Calculated properties

Calculations on a (10-10) film of Mg3Y3Ir2Au (about 13 Å thick (on the ordered crystal's own axes), with La for the outermost Y) with BLYP yield a work function Φ of 1.44 eV.
With DFT (r2SCAN), we obtain for neutral antisite La on the Ga sublattice in La₂Ir₃Ga (R-3m) (24 atoms per supercell, pure elements as reference) a formation energy of 2.29 eV.